Within r2SCAN+rVV10 with HSE06 band edges + a hydrogenic model with r2SCAN's band mass, a Zr atom occupying a Bi lattice site (Zr_{Bi}) in rhombohedral bismuth telluride [R-3m] (best-case growth conditions for incorporation, μ_Zr = -2.29 eV and μ_Bi = 0 eV with the elemental standard states as zero) (remark: not checked against measurements) is found to have a formation energy with Fermi level at valence band top (charge 0) of 0.74 eV. the third transition state in the aqueous cleavage of the Ge-Ge bond of Ge(GeH3)(OH)2-GeH3 (a cluster model of germanium) by water (4 further explicit waters, in pure water, associative path; at this point: H transfer) was studied in ωB97M-V/SMD//B3LYP-D4, where its intrinsic atomic orbital charge on the central Ge equals 1.35 e and its intrinsic atomic orbital charge on the leaving Ge equals -0.19 e.